Calculations on HfBr4 on the hydroxylated (-111) facet of monoclinic-phase ZrO2 bearing 4.5 bridging OH nm⁻² (molecularly adsorbed at 0.75 per nm²) with r²SCAN+rVV10 (remark: a bond of the surface opens) yield a shortest bond from adsorbate Br to surface Zr of 2.99 Å, a shortest bond from adsorbate Hf to surface O of 2.08 Å, a shortest hydrogen bond (O-H···Br, from the surface's H to the acceptor) of 2.21 Å and a largest change in Br-Hf bond length on adsorption of 0.248 Å.